zinc-blende SiGe in F-43m, vacancy of Ge next to a vacancy of Si, an ordered alloy, charge -3, spin 1/2, about C1 symmetry, nucleus: Si with 4 Ge at 2.41 to 2.45 Å, 5.57 Å from the atom with the most spin / PBEsol on HSE06 geometries (remark: sensitive to the k-mesh) / local spin population from Voronoi analysis: 0.016 electrons
monoclinic HfO2, substitutional copper on the hafnium site (Cu_Hf), charge -1, spin 1, about C1 symmetry, nucleus: Hf with 7 O at 2.03 to 2.26 Å, 3.79 Å from the atom with the most spin / PBEsol on HSE06 geometries (remark: the ground state is unsure) / local spin population from Voronoi analysis: 0.008 electrons
alpha-quartz SiO2, hydrogen–fluorine complex (H_i–F_O), charge -1, spin 1/2, about C1 symmetry, nucleus: Si with 1 H at 1.63 Å, 3 O at 1.67 to 1.71 Å, 1 F at 1.68 Å and 1 Si at 2.58 Å, 2.58 Å from the atom with the most spin / DD-PBE0 on HSE06 geometries (remark: this charge is never the stable one) / local spin population from Voronoi analysis: 0.110 electrons
diamond-cubic Ge in Fd-3m, vacancy (V_Ge), at the measured lattice, charge -3, spin 1/2, about C1 symmetry, nucleus: Ge with 4 Ge at 2.46 to 2.53 Å, 2.53 Å from the atom with the most spin / PBEsol on HSE06 geometries (remark: probably depends on the cell's size; sensitive to the k-mesh) / local spin population from Voronoi analysis: 0.046 electrons
Si2N2O in Cmc21, Sb on Si's site, charge 0, spin 1/2, about C1 symmetry, nucleus: Si with 1 O at 1.60 Å and 3 N at 1.69 to 1.75 Å, 3.07 Å from the atom with the most spin / PBEsol on HSE06 geometries / local spin population from Voronoi analysis: 0.011 electrons
diamond cubic Si in Fd-3m, Ga on Si's site next to Sn on Si's site, charge 0, spin 1/2, about C3v symmetry, nucleus: Si with 3 Si at 2.34 to 2.35 Å and 1 Sn at 2.53 Å, 2.53 Å from the atom with the most spin, mean of 3 alike / PBEsol on HSE06 geometries (remark: probably depends on the cell's size) / local spin population from Voronoi analysis: 0.021 electrons
zincblende SiC, hydrogen–vacancy complex (H_i–V_C), 3C polytype, charge 0, spin 1/2, about C2v symmetry, nucleus: Si with 1 H at 1.63 Å and 3 C at 1.87 to 1.89 Å, with the most spin, mean of 2 alike / PBEsol on HSE06 geometries (remark: another electronic state than HSE06's) / local spin population from Voronoi analysis: 0.012 electrons
ordered Hf0.5Zr0.5O2 in Pc, substitutional iron on the hafnium site (Fe_Hf), polar orthorhombic phase, Hf and Zr in alternate (001) planes, charge +2, spin 2, about C1 symmetry, nucleus: Hf with 7 O at 2.10 to 2.23 Å, 3.7 Å from the atom with the most spin / HSE06 (remark: a lower, rearranged state exists; the ground state is unsure) / local spin population from Voronoi analysis: -0.004 electrons / d-orbital spin population in the atom's PAW sphere: -0.003 electrons
InGaZnO4 in P2/m, vacancy–nitrogen complex (V_O–N_O), Ga and Zn ordered in rows, charge 0, spin 1/2, on the O site with 2 Ga and 2 Zn at a mean 1.99 Å and the O site with 2 Ga and 2 Zn at a mean 2.03 Å, about C1 symmetry, nucleus: In with 6 O at 2.14 to 2.22 Å, 3.6 Å from the atom with the most spin / DD-PBE0 on HSE06 geometries (remark: this charge is never the stable one) / local spin population from Voronoi analysis: 0.004 electrons
cubic GaP, gallium vacancy (V_Ga), charge -2, spin 1/2, about C3v symmetry, nucleus: Ga with 4 P at 2.36 to 2.37 Å, 5.93 Å from the atom with the most spin, mean of 3 alike / r2SCAN on HSE06 geometries / local spin population from Voronoi analysis: 0.006 electrons
wurtzite AlN in P63mc, Al on N's site, charge +1, spin 3/2, about C3v symmetry, nucleus: Al with 4 N at 1.87 to 1.90 Å, 4.91 Å from the atom with the most spin, mean of 6 alike / DD-PBE0 on HSE06 geometries / local spin population from Voronoi analysis: 0.007 electrons
β-Si3N4 in P63/m, As on N's site, charge -3, spin 1/2, on the N site with 3 Si at a mean 1.74 Å, about C1 symmetry, nucleus: Si with 4 N at 1.75 to 1.79 Å, 2.63 Å from the atom with the most spin / r2SCAN on HSE06 geometries (remark: this charge is never the stable one) / local spin population from Voronoi analysis: 0.033 electrons
bixbyite In2O3 in Ia-3, F on O's site next to interstitial F, charge +1, spin 1/2, about C1 symmetry, nucleus: F with 3 In at 2.16 to 2.31 Å, 1 O at 2.39 Å and 1 F at 2.41 Å, part of the defect, 2.39 Å from the atom with the most spin / PBEsol on HSE06 geometries / local spin population from Voronoi analysis: 0.033 electrons
α-Al2O3, substitutional phosphorus on the oxygen site (P_O), charge 0, spin 1/2, about C2 symmetry, nucleus: P with 4 Al at 2.12 to 2.24 Å, part of the defect and with the most spin / DD-PBE0 on HSE06 geometries / local spin population from Voronoi analysis: 0.644 electrons
rutile SnO2 in P4_2/mnm, substitutional aluminum on the tin site (Al_Sn), charge +1, spin 1, about C1 symmetry, nucleus: Sn with 6 O at 2.03 to 2.25 Å, 2.25 Å from the atom with the most spin, mean of 2 alike / HSE06 / local spin population from Voronoi analysis: -0.006 electrons / s-projected spin magnetization within the atom's PAW sphere: -0.003 electrons / integrated p spin density inside the atomic PAW sphere: -0.005 electrons / d-orbital spin population in the atom's PAW sphere: -0.003 electrons / f-electron spin density integrated over the atomic PAW sphere: 0.001 electrons
monoclinic ZrO2, hydrogen–nitrogen complex (H_i–N_O), charge -1, spin 1/2, on the O site with 3 Zr at a mean 2.09 Å, about C1 symmetry, nucleus: Zr with 7 O at 2.09 to 2.27 Å, 3.3 Å from the atom with the most spin / HSE06 (remark: this charge is never the stable one) / local spin population from Voronoi analysis: 0.170 electrons / s-projected spin magnetization within the atom's PAW sphere: 0.013 electrons / integrated p spin density inside the atomic PAW sphere: 0.001 electrons / d-orbital spin population in the atom's PAW sphere: 0.121 electrons / f-electron spin density integrated over the atomic PAW sphere: 0.001 electrons